Formula, Space group, Theory, Bulk modulus [GPa]
tetragonal GaRuV, "I4mm, no. 107", PET-OMat-S (machine-learned potential), 187
triclinic Sr8Si3GeO16, "P1, no. 1", rigid-ion Morse (force field), 72
HfTaSe2Te2, P2/m, rVV10, 35
tetragonal InPd2Th2, "P4/mbm, no. 127", PET-MAD-S 1.6 (machine-learned potential), 106
tetragonal Al6Ni2RhPt3, "I4mm, no. 107", SevenNet-0 (machine-learned potential), 137
triclinic Al2Rb2Se3S, "P1, no. 1", r2SCAN, 16
Mg2SeS5, C2/c, PET-OMat-S (machine-learned potential), 39
NbAu2Ag, P4/mmm, PBEsol, 167
monoclinic Ga2Y5Ge2, "Cm, no. 8", MACE-MPA-0 (machine-learned potential), 64
tetragonal Cu4NiRh, "P4/mmm, no. 123", PBEsol, 193
monoclinic Mo3WP6As2, "Cm, no. 8", r2SCAN, 177
monoclinic NiK2Te2, "C2/m, no. 12", PET-OMat-S (machine-learned potential), 24